Simulation summary

Calculations on Ti6O2N in P-31m with r²SCAN yield a volumetric mass density of 5.08 g/cm³, a signed distance to the hull of all other phases (positive above) of 23 meV per atom, a cohesive energy of the solid of 6.07 eV per atom and a density of states at the Fermi level of 0.67 per eV per atom.